DFT results

1. LuGa₃O₆ [Pna2₁]: r2SCAN meta-GGA net magnetic moment 0.00 μB/atom
2. LaMg₂TaO₆ [P2₁]: r2SCAN meta-GGA net magnetic moment 0.00 μB/atom
3. MgZrSe₃ [Imma]: r2SCAN meta-GGA net magnetic moment 0.00 μB/atom
4. SrLa₂CuO₅ [Pnnm]: r2SCAN meta-GGA net magnetic moment 0.00 μB/atom
5. Sc2CrFeC4 [P-6m2]: r2SCAN meta-GGA net magnetic moment 0.00 μB/atom
6. Pd₉Te₈ [Fm-3m]: r2SCAN meta-GGA net magnetic moment 0.00 μB/atom
7. Sc₃Hf₄N₈ [C2/m]: r2SCAN meta-GGA net magnetic moment 0.00 μB/atom
8. Ni₂O₃ [C2/m]: r2SCAN+U (remark: the magnetic order is undecided) net magnetic moment 0.00 μB/atom